Simulation summary

| Formula | Case | Method | Remark | Migration barrier in the easiest direction minus the bulk's, plus the segregation energy [eV] |
|---|---|---|---|---|
| diffusion of the pair of substitutional S and a vacancy on Si sites along the coincidence interface of tetragonal MoSi2(110) with two sheets of graphene | 4 surface cells on 13 of graphene, rotated 13.9°, with graphene strained by 2.1% and 1.8% | r2SCAN+rVV10 | the same calculation in r2SCAN missed its lab check; an idealized interface; may be too low, as the bulk's cell is small | -2.34 |
| diffusion of the Ir vacancy along the Σ5 (310)[001] symmetric tilt grain boundary in CsCl-type IrAl | - | RPBE | not checked against measurements | -1.11 |